Q: What does PBEsol give for a neutral Al-on-Ga antisite defect (site 2 of 2) in InGa₂AlO₆ (space group R3, rhombohedral) (40-atom cell, from the pure elements)?
A: The formation energy is -2.89 eV.

Q: What does r²SCAN+D3(BJ) give for an isolated sheet of WMoS₂Se₂ (space group Cm, monoclinic) (1 layer) (remark: doubtful)?
A: The ionisation energy is 5.49 eV.

Task: estimate the WC result for a (1 1 0) slab of ordered Nb₀.₅Ta₀.₅Mo (space group Fm3̄m, cubic) (6.8 Å film).
Answer: N(E) within ~0.2 eV of E_F 1.147 states/eV per atom

Task: estimate the RPBE result for SrIrO₃ (space group Cmcm, orthorhombic) (remark: doubtful).
Answer: N(E) within ~0.4 eV of E_F 0.500 states/eV per atom

Q: What does r²SCAN give for the (11-20) surface of wurtzite MgSe (space group P63mc) (6.3 Å film)?
A: The ionisation energy is 6.40 eV.

Task: estimate the r²SCAN result for the (100) surface of ThAgPO (space group P4/nmm) (5.9 Å film).
Answer: γ_surf 1.58 J/m²

Task: estimate the PBE+D3(BJ) result for Al substituting for Sn in α-SnO (space group P4/nmm) (under -0.75% of biaxial strain in the (001) plane, 1 in 16).
Answer: substitution energy E_sub -1.22 eV

Q: What does PET-OMat-S (machine-learned potential) give for HfTiVN₃ (space group P3m1, trigonal) (remark: without LO-TO splitting)?
A: The highest-frequency Γ mode without LO–TO splitting is 551 cm⁻¹.

Q: What does r²SCAN give for Si18C17As (space group R3m)?
A: The unit-cell edge length a is 9.370 angstrom and the c is 15.31 angstrom.

Task: estimate the PBE result for the (101) surface of Ba3In2O6 (space group I4/mmm) (8.2 Å film).
Answer: CBM depth below vacuum 3.05 eV

Task: estimate the LDA result for substitutional Zn on the Al site in ordered Ga₀.₇₅Al₀.₂₅N (space group P3m1, trigonal) (under +3% of biaxial strain in the (0001) plane, 1 in 4).
Answer: computed largest eigenvalue gap in the neighborhood of the Fermi level 1.823 eV and computed occupied-unoccupied gap 0.000 eV
Measurements on Ga0.75Al0.25N (alloy) find an optical gap of 4.2 eV (film, nanostructure, 10 K, approximate absorption edge, waveguide layer in GaN quantum dot heterostructure, photoluminescence excitation).

Q: What does LDA give for PtNiAl₃ (space group P3m1, trigonal)?
A: The N(E) within ~0.2 eV of E_F is 0.216 states/eV per atom.

Task: estimate the MACE-MPA-0 (machine-learned potential) result for the neutral C self-interstitial in TiNbCN (space group R3m, rhombohedral) (28-atom cell, from the pure elements).
Answer: formation energy 4.52 eV

Task: estimate the PET-MAD-S 1.6+D3(BJ) (machine-learned potential) result for a (112̄0) slab of ordered In₀.₅Ga₀.₅Sb (space group P3m1, trigonal) (9.1 Å film).
Answer: γ_surf 0.54 J/m²

Task: estimate the PBEsol result for the (0001) surface of beta-Si3N4 (space group P63/m) (5.8 Å film).
Answer: γ_surf 2.79 J/m²
In the lab, Si3N4 (phase not stated) shows a mean surface energy of 1.8 J/m² (clean powder surface).

Task: estimate the PBE result for Rb₃AgCr₂O₈ (space group P3̄m1, trigonal).
Answer: atomic volume 18.0 A^3/atom